{"formula": "CaGa2Mg", "sg": "Fm-3m, cubic", "xc": "DFT (r2SCAN)", "mean atomic volume [Å3/atom]": 21}
{"formula": "CrRu2", "sg": "C2/m", "case": "(001) surface, 18.1 Å film", "xc": "BEEF-vdW", "electronic density of states near the Fermi level (within about 0.2 eV) [states/eV per atom]": 1.110, "DOS spin polarization near EF [%]": 5.09, "largest single-site spin moment (m_max) [μ_B]": 2.040}